First-principles data

Ni3TeO6 [P21/c] | r2SCAN+U | shear modulus: 86.9 GPa | Young's modulus: 221 GPa | Poisson ratio: 0.27 | density: 6.42 g/cm³ | hydrostatic bulk modulus: 155 GPa | universal anisotropy index: 0.20